Computed values

Compound	Space group	System	Functional	Remark	Result
SrNiPdSn	P-6m2, no. 187	-	HSE06	-	average DOS within approximately ±0.2 eV of the Fermi level 0.441 states/eV per atom
Mg3Pt2Al4	C2/m	on the lattice of Mg3Pt2Ga4	PBEsol	-	average DOS within approximately ±0.2 eV of the Fermi level 0.292 states/eV per atom
LaPdAl	P-6m2	-	r²SCAN	-	average DOS within approximately ±0.2 eV of the Fermi level 0.761 states/eV per atom; Fermi-surface average of vF 4.654 10⁵ m/s
GeSeTe	-	atomically thin sheet, in the PtSeTe lattice	r²SCAN+rVV10	doubtful: a control may not isolate what it is meant to, or may not be quite as described	average DOS within approximately ±0.2 eV of the Fermi level 0.652 states/eV per atom
Mo3W3Si2	R32	+2% biaxial strain in the (0001) plane	HSE06	-	average DOS within approximately ±0.2 eV of the Fermi level 0.340 states/eV per atom; strain energy per atom 17.26 meV/atom; avg. in-plane stress (+ = tension) 9.186 GPa
Fe3Co3Ni2	Immm, no. 71	-	r²SCAN	-	average DOS within approximately ±0.2 eV of the Fermi level 0.421 states/eV per atom; spin polarization near the Fermi level -36.65 %; VRH shear modulus G 90.98 GPa; Young's modulus (Voigt–Reuss–Hill average) 237.3 GPa; maximum spin magnetic moment on a single atom 3.075 μ_B; Poisson's ratio from the Hill-averaged bulk and shear moduli 0.304
RbBiV2O6	I-42m, no. 121	-	r²SCAN	-	average DOS within approximately ±0.2 eV of the Fermi level 0.317 states/eV per atom; spin polarization near the Fermi level 99.99 %; maximum spin magnetic moment on a single atom 1.080 μ_B
Y2AlSi	Amm2	-	HSE12	-	average DOS within approximately ±0.2 eV of the Fermi level 0.432 states/eV per atom
CsCl-type IrAl	-	+1.5% biaxial strain parallel to (111)	optB88-vdW	doubtful	average DOS within approximately ±0.2 eV of the Fermi level 0.416 states/eV per atom; Fermi-surface average of vF 3.587 10⁵ m/s
RuPd3Pt2Si3	Amm2, no. 38	-	WC	-	average DOS within approximately ±0.2 eV of the Fermi level 0.516 states/eV per atom
MnPt2Al	Cmmm, no. 65	+1% biaxial strain parallel to (010)	WC	not the ground state	average DOS within approximately ±0.2 eV of the Fermi level 0.401 states/eV per atom; Fermi-surface average of vF 4.984 10⁵ m/s; spin polarization near the Fermi level -8.36 %; maximum spin magnetic moment on a single atom 3.722 μ_B
SrNiCuAu	Pm, no. 6	+0.5% biaxial strain parallel to (100)	HLE17	-	average DOS within approximately ±0.2 eV of the Fermi level 0.418 states/eV per atom
Zr6CSb	R-3, no. 148	-	r²SCAN+SOC	-	average DOS within approximately ±0.2 eV of the Fermi level 0.512 states/eV per atom
FeCo3Al2	P4/mmm, no. 123	[001] axis strained uniaxially by +0.5%	PBEsol	-	average DOS within approximately ±0.2 eV of the Fermi level 0.402 states/eV per atom; maximum spin magnetic moment on a single atom 2.765 μ_B; magnetocrystalline anisotropy energy E_MCA (positive favors an easy axis) 0.030 meV/atom; Ku 0.433 MJ/m³; orbital part of the moment on the most strongly magnetic element 0.050 μ_B; strain energy per atom 0.170 meV/atom
YTi2N3	I4/mmm	-1% biaxial strain in the (001) plane	TM	doubtful: the average over energy may be far from the value at the Fermi level itself, and can even change the other way	average DOS within approximately ±0.2 eV of the Fermi level 0.395 states/eV per atom
Ta3Sb4	I4/mmm, no. 139	-	vdW-DF2	-	average DOS within approximately ±0.2 eV of the Fermi level 0.452 states/eV per atom
Ti4NbCo5	P4/mmm, no. 123	at 12 GPa	rMS-RPBEl	doubtful	average DOS within approximately ±0.2 eV of the Fermi level 0.706 states/eV per atom; maximum spin magnetic moment on a single atom 1.055 μ_B
La2Cu2AlInGa4	Pmm2, no. 25	-1.5% biaxial strain parallel to (100)	vdW-DF-C09	-	average DOS within approximately ±0.2 eV of the Fermi level 0.284 states/eV per atom
Zr3Se5Te	R3, no. 146	ε_biax = -4.5% in the (0001) plane, all other strains zero	TM	-	average DOS within approximately ±0.2 eV of the Fermi level 0.172 states/eV per atom
Sc2Pd4ZnIn	R-3m, no. 166	+1.5% biaxial strain parallel to (11-20)	PBEsol	-	average DOS within approximately ±0.2 eV of the Fermi level 0.545 states/eV per atom; strain energy per atom 4.378 meV/atom; avg. in-plane stress (+ = tension) 2.822 GPa
CaLaFe4Ge4	P4/mmm, no. 123	-	MS-PBEl	-	average DOS within approximately ±0.2 eV of the Fermi level 0.567 states/eV per atom; spin polarization near the Fermi level 10.30 %; maximum spin magnetic moment on a single atom 2.493 μ_B
V4TiC5	R-3m, no. 166	+1% biaxial strain parallel to (0001)	PBEsol	-	average DOS within approximately ±0.2 eV of the Fermi level 0.414 states/eV per atom; strain energy per atom 3.633 meV/atom; avg. in-plane stress (+ = tension) 6.322 GPa
inverse Heusler Fe2CoSi	F-43m, no. 216	-	r²SCAN	-	average DOS within approximately ±0.2 eV of the Fermi level 0.519 states/eV per atom; Fermi-surface average of vF 3.848 10⁵ m/s; spin polarization near the Fermi level -7.36 %; maximum spin magnetic moment on a single atom 2.825 μ_B; orbital part of the moment on the most strongly magnetic element 0.024 μ_B
SnSe	P63/mmc, no. 194	-	HSE12s	-	average DOS within approximately ±0.2 eV of the Fermi level 0.130 states/eV per atom
Si3C2	I-4m2, no. 119	-	r²SCAN	-	average DOS within approximately ±0.2 eV of the Fermi level 0.392 states/eV per atom
Zr3NiO	Cmcm, no. 63	[100] axis strained uniaxially by +0.5%	PBEsol	-	average DOS within approximately ±0.2 eV of the Fermi level 0.676 states/eV per atom; strain energy per atom 0.276 meV/atom; uniaxial normal stress (compression negative) 1.109 GPa
PtCo3Pd	Imm2, no. 44	in the FeCo3Pd lattice	HSE06	-	average DOS within approximately ±0.2 eV of the Fermi level 0.382 states/eV per atom; spin polarization near the Fermi level -46.22 %; maximum spin magnetic moment on a single atom 2.250 μ_B
Ca2TiRh3	R-3m, no. 166	+2.4% biaxial strain parallel to (11-20)	PBEsol	-	average DOS within approximately ±0.2 eV of the Fermi level 0.864 states/eV per atom; strain energy per atom 12.19 meV/atom; avg. in-plane stress (+ = tension) 4.646 GPa
VCuGa2	P4/mmm, no. 123	-	HSE06	-	average DOS within approximately ±0.2 eV of the Fermi level 0.181 states/eV per atom; Fermi-surface average of vF 7.451 10⁵ m/s
La2Pt3Ag3	Amm2	+3.6% biaxial strain in the (001) plane, other dimensions held	PBEsol	-	average DOS within approximately ±0.2 eV of the Fermi level 0.508 states/eV per atom; strain energy per atom 37.27 meV/atom; avg. in-plane stress (+ = tension) 7.347 GPa
SnWSSe3	Pm	-	optB88-vdW	-	average DOS within approximately ±0.2 eV of the Fermi level 0.262 states/eV per atom
FePd7	Fm-3m, no. 225	ε_biax = +2.25% in the (110) plane, all other strains zero	PBEsol	-	average DOS within approximately ±0.2 eV of the Fermi level 1.366 states/eV per atom; spin polarization near the Fermi level -35.16 %; maximum spin magnetic moment on a single atom 3.341 μ_B; magnetocrystalline anisotropy energy E_MCA (positive favors an easy axis) 0.006 meV/atom; Ku 0.062 MJ/m³; orbital part of the moment on the most strongly magnetic element 0.083 μ_B